Computed values

r²SCAN+rVV10 gives Li6Cd2ZnSi3Se12 (Pmn21) a density of 4.07 g/cm³, an energy above competing phases of 4 meV/atom and a cohesive energy of 3.50 eV/atom.

HSE06 predicts that orthorhombic K<sub>3</sub>Hg<sub>6</sub>Cd<sub>2</sub>VS<sub>12</sub> (I222) has a theoretical band gap of 0.75 eV.